{"compound": "In2S3", "space_group": "R-3", "method": "DFT-PBEsol", "lowest optical phonon frequency at Γ (imaginary shown as negative) [cm⁻¹]": 59.63}